r2SCAN predicts that the $\mathrm{Sc_{Hf}}$–$\mathrm{Mg_{Hf}}$ complex in HfZrO$_4$ (Pc) (polar orthorhombic phase, Hf and Zr in alternate (001) planes, charge -1, atom: Mg with 7 O at 1.98 to 2.39 Å, part of the defect) has a net Bader charge on Mg in the ground state of 1.70 e.
r2SCAN gives Mg on B's site next to N on B's site in h-BN (P63/mmc) (at the measured lattice, charge +1, atom: Mg with 4 N at 1.88 to 2.16 Å, part of the defect) a net Bader charge on Mg in the ground state of 1.62 e.
r2SCAN gives an added Mg atom (bonded to 5 O at 2.01 to 2.20 Å; 3.0 Å into the orthorhombic Hf0.5Zr0.5O2 from the electrode's outer plane that the polarization points towards) at Mg on Hf's site (3.0 Å into the orthorhombic Hf0.5Zr0.5O2 from the electrode's outer plane that the polarization points towards) in a stack of orthorhombic Hf0.5Zr0.5O2 between TiN(111) electrodes with 5.6 more O per nm² (remark: one small model of the interface; the oxide has a head-to-head domain wall) a Mg Bader charge (ground state) of 1.77 e and an increase in electron population on the core-hole atom from states within about 1 eV of the Fermi energy of 0.08.
r2SCAN predicts that migration of the magnesium interstitial in TiSi (Pnma) (lattice constants b < c < a) has a QTAIM (Bader) net atomic charge of Mg at the saddle point of 1.42 e, a transition-state magnesium magnetic moment of 0 μB, a saddle-point relaxation volume of 24.0 Å³, a d$_{min}$(Mg-Ti) at the TS of 2.20 Å and a d$_{min}$(Mg-Si) at the TS of 2.28 Å.
r2SCAN predicts that the $\mathrm{Na_{Mg}}$–$\mathrm{B_{Mg}}$ complex in MgO (Fm$\bar{3}$m) (in the q = 0 charge state) has a Mg Bader charge (one atom, 3.8 Å from the defect center) of 1.67 e, an O Bader charge (one atom, 3.8 Å from the defect center) of -1.64 e, an O Bader charge (one atom, 3.9 Å from the defect center) of -1.64 e, a Mg Bader charge (one atom, 4.1 Å from the defect center) of 1.67 e and a Mg Bader charge (one atom, 4.5 Å from the defect center) of 1.67 e.